According to r2SCAN, AlHO4Si phase Egg has an electronic band gap at the r2SCAN level without SOC of 6.90 eV.

According to r2SCAN, LaMgSi (space group Pnma) has a ΔHf of -0.57 eV per atom.